Simulation summary

NbPt2Ru (P4/mmm); r2SCAN; reflectivity at 450 nm: 62 %; reflectivity at 550 nm: 64 %; reflectivity at 633 nm: 64 %; reflectivity at 650 nm: 64 %
Cu2BeGeSe4 (I-42m); r2SCAN; reflectivity at 450 nm: 25 %; reflectivity at 550 nm: 27 %; reflectivity at 633 nm: 26 %; reflectivity at 650 nm: 26 %
BLa2Ni6 (R-3m); r2SCAN; reflectivity at 450 nm: 52 %; reflectivity at 550 nm: 53 %; reflectivity at 633 nm: 54 %; reflectivity at 650 nm: 53 %
As3Ba2GaPd4 (P-4m2); r2SCAN; reflectivity at 450 nm: 25 %; reflectivity at 550 nm: 55 %; reflectivity at 633 nm: 56 %; reflectivity at 650 nm: 56 %
IrLa2Pt (P2_1/m); r2SCAN; reflectivity at 450 nm: 57 %; reflectivity at 550 nm: 56 %; reflectivity at 633 nm: 54 %; reflectivity at 650 nm: 54 %
Bi2RhSr (Immm); r2SCAN+rVV10; reflectivity at 450 nm: 40 %; reflectivity at 550 nm: 49 %; reflectivity at 633 nm: 46 %; reflectivity at 650 nm: 47 %
NiSr2Zn3 (Pmm2); r2SCAN; reflectivity at 450 nm: 58 %; reflectivity at 550 nm: 66 %; reflectivity at 633 nm: 65 %; reflectivity at 650 nm: 65 %
Ti3AlN (Pm-3m); r2SCAN; reflectivity at 450 nm: 53 %; reflectivity at 550 nm: 55 %; reflectivity at 633 nm: 47 %; reflectivity at 650 nm: 45 %
InPdTe (F-43m); r2SCAN; reflectivity at 450 nm: 55 %; reflectivity at 550 nm: 53 %; reflectivity at 633 nm: 45 %; reflectivity at 650 nm: 43 %
Cs2YHg3F12 (R-3m); r2SCAN; reflectivity at 450 nm: 4 %; reflectivity at 550 nm: 5 %; reflectivity at 633 nm: 3 %; reflectivity at 650 nm: 3 %
Ge3NdNi (Cmmm); r2SCAN; reflectivity at 450 nm: 48 %; reflectivity at 550 nm: 53 %; reflectivity at 633 nm: 55 %; reflectivity at 650 nm: 56 %
AgCu2Zn6 (C2/m); r2SCAN; reflectivity at 450 nm: 68 %; reflectivity at 550 nm: 67 %; reflectivity at 633 nm: 65 %; reflectivity at 650 nm: 65 %
Au3Ga4La2Zn (P-4m2); r2SCAN; reflectivity at 450 nm: 49 %; reflectivity at 550 nm: 55 %; reflectivity at 633 nm: 55 %; reflectivity at 650 nm: 54 %
Au2Ga3Mg3 (Cmcm); r2SCAN; reflectivity at 450 nm: 64 %; reflectivity at 550 nm: 61 %; reflectivity at 633 nm: 67 %; reflectivity at 650 nm: 68 %
Cr3Mn (Immm); r2SCAN; reflectivity at 450 nm: 46 %; reflectivity at 550 nm: 40 %; reflectivity at 633 nm: 42 %; reflectivity at 650 nm: 43 %
Cu5ZnP (P4/mmm); r2SCAN; reflectivity at 450 nm: 44 %; reflectivity at 550 nm: 54 %; reflectivity at 633 nm: 68 %; reflectivity at 650 nm: 70 %